According to DFT (PBEsol), a neutral Sr self-interstitial in Sr2LaNbN4 [Pmn21] (32-atom supercell, referenced to the pure elements) (remark: doubtful) has an E_form of 3.14 eV.
According to SOGGA, neutral Zn on the Cu site in MgScCuZn [F-43m] (32-atom supercell, referenced to the pure elements) (remark: doubtful: it includes the strain energy of another functional's geometry) has an E_form of -0.30 eV.
At the TM level, the neutral H interstitial in CsNaPbF6 [P312] (27-atom supercell, referenced to the pure elements) (remark: doubtful: it includes the strain energy of another functional's geometry) shows an E_form of -0.09 eV.
According to LAK, neutral Sc on the Y site in YSc2N3 [P-3m1] (24-atom supercell, referenced to the pure elements) (remark: doubtful: it includes the strain energy of another functional's geometry) has an E_form of -0.61 eV.
At the DFT (PBEsol) level, a neutral Ge vacancy (site 1 of 5) in SnGe11 [C222] (24-atom host supercell, Sn-rich regime) shows an E_form of 2.29 eV.
According to DFT (PBEsol), a neutral O vacancy in BaMnWO6 [P312] (27-atom cell, from the pure elements) has an E_form of 3.42 eV.
At the DFT (r2SCAN) level, a neutral Ag vacancy (next to 9 Ag and 3 Cu) in Ag2Cu3Al2 [R3m] (28-atom cell, from the pure elements) shows an E_form of 0.73 eV.
At the r2SCAN+SOC level, a neutral Ir self-interstitial in Ca2IrPd3Ga4 [P-4m2] (30-atom supercell, referenced to the pure elements) (remark: doubtful: it includes the strain energy of another functional's geometry) shows an E_form of 1.00 eV.